Simulation summary

protonation of adsorbed acac by N2H4* to form Hacac* and NH2NH* on Ru(10-11), Hacac: acetylacetone (enol), acac: acetylacetonate by RPBE//rev-vdW-DF2 (remark: the barrier may be too low, as DFT didn't follow the whole path) => activation energy relative to the separately adsorbed reactants 0.88 eV